DFT results

We ran HSE06@PBE on tetragonal Hf1 O8 Sn3 (No. 121) (external pressure of 2.5 GPa) and found that its theoretical smallest direct gap is 3.740 eV.
We ran CHGNet 0.3.0 (machine-learned potential) on tetragonal O4 Ti1 Zr1 (No. 119) (-1.5% uniaxial deformation along [001]) and found that its lowest optical phonon at the zone centre (negative if imaginary) is -224.2 cm⁻¹.
When WC-type HfN is calculated with optB88-vdW (remark: doubtful: it includes the strain energy of another functional's geometry), the formation energy is -1.58 eV per atom. Measurements on HfN (cubic, Fm-3m) find a formation enthalpy of -373.6 kJ/mol (298 K).
When monoclinic F3 Li2 Na1 (No. 10) ((010) in-plane biaxial strain of +1%) is calculated with PBE, the electron effective mass is 0.72 electron masses.
When Mg3CTe (Pm-3m) (+1.6% biaxial strain in the (001) plane, other dimensions held) is calculated with PBEsol (remark: without LO-TO splitting), the highest zone-center phonon is 522 cm⁻¹.
We ran PBE on RuCoNi2Si8 (P2/m) and found that its shortest distance from Co to its first shell of neighbours is 2.299 Å and its longest distance from Co to its first shell of neighbours is 2.337 Å.
We ran SevenNet-l3i5 (machine-learned potential) on In3GaAlP5 (Cm) (remark: without LO-TO splitting) and found that its highest zone-center phonon is 404 cm⁻¹.
When ScAlSb2 (P4/mmm) is calculated with SevenNet-l3i5 (machine-learned potential), the volume is 25.3 Å³ per atom.